Ni$_2$Si (dinickel silicide) (Pnma), (111) facet, outer planes as cut: Ni/Ni/Ni/Ni at depths of 0.0/0.2/0.3/0.4 Å, axes: 5.0 × 3.7 × 7.0 Å | RPBE//rev-vdW-DF2 (remark: not checked against measurements) | electron work function 4.54 eV [experiment: Ni2Si (Pnma): work function = 4.79 eV (polycrystal)]
CuAl (C2/m), (110) surface, outer planes as cut: Al/Cu/Al/Al at depths of 0.0/0.4/0.8/1.3 Å, axes: 12.1 × 4.1 × 6.9 Å | rev-vdW-DF2 (remark: not checked against measurements; the surface reconstructs far from this termination) | electron work function 4.53 eV